Computed values

Q: What does r2SCAN+rVV10 give for an anatase TiO$_{2}$ supercell of 16 formula units with 1 Sc and 1 Sb substituting for Ti (Pm-symmetry configuration, lowest in energy of those found, stress σ = 0) (remark: not checked against measurements)?
A: The fractional contribution of oxygen to the valence band edge is 0.97 and the Ti character of the CBM is 0.97.

Task: estimate the r2SCAN+rVV10 result for a superlattice of alternating (110) layers of perovskite BaTiO$_{3}$ and BaZrO$_{3}$ (1/1 cation-plane stacking, zero stress, P4mm symmetry) (remark: not checked against measurements).
Answer: fractional contribution of oxygen to the valence band edge 0.99, Ti character of the CBM 0.74 and Zr character of the CBM 0.21

Q: What does r2SCAN+rVV10 give for In/Ta co-substituted rutile TiO$_{2}$ (1 In and 1 Ta per 16 f.u., each replacing one Ti) (lowest-energy config. found, stress = 0, SG Cm) (remark: not checked against measurements; the rutile cell can't hold a distortion that may lower it)?
A: The fractional contribution of oxygen to the valence band edge is 0.98, the Ti character of the CBM is 0.89, the Ta character of the CBM is 0.06 and the O character of the CBM is 0.05.

Task: estimate the r2SCAN+rVV10 result for a cell of 16 BaO formula units in the NaCl structure with 1 Mg substituting for Ba (fully relaxed, space group R3m) (remark: not checked against measurements).
Answer: fractional contribution of oxygen to the valence band edge 0.85, fractional contribution of barium to the valence band edge 0.14, Ba character of the CBM 0.87 and O character of the CBM 0.12

Task: estimate the r2SCAN+rVV10 result for perovskite SrTiO$_{3}$ with 1 In and 1 Nb both substituting for Ti per 8 formula units (most stable arrangement identified, P1 cell fully relaxed at 0 GPa) (remark: not checked against measurements).
Answer: fractional contribution of oxygen to the valence band edge 0.97, Ti character of the CBM 0.74, Nb character of the CBM 0.18 and O character of the CBM 0.06

Q: What does r2SCAN+rVV10 give for Na-substituted BaTiO$_{3}$ perovskite (2 Na replacing Ba, 1 O vacancy, 8-f.u. cell) (Pm-symmetry configuration, lowest in energy of those found, stress σ = 0) (remark: not checked against measurements)?
A: The fractional contribution of oxygen to the valence band edge is 0.99, the Ti character of the CBM is 0.94 and the O character of the CBM is 0.05.

Task: estimate the r2SCAN+rVV10 result for perovskite-type KNbO$_{3}$ ((110) epitaxial film at a biaxial misfit strain of 0%, R3m phase) (remark: not checked against measurements; one mode may be slightly unstable).
Answer: fractional contribution of oxygen to the valence band edge 1, Nb character of the CBM 0.83 and O character of the CBM 0.15

Q: What does r2SCAN+rVV10 give for Mg-substituted BaTiO$_{3}$ perovskite (1 Mg replacing Ti, 1 O vacancy, 8-f.u. cell) (lowest-energy config. found, stress = 0, SG Cm) (remark: not checked against measurements)?
A: The fractional contribution of oxygen to the valence band edge is 0.98, the Ti character of the CBM is 0.92 and the O character of the CBM is 0.07.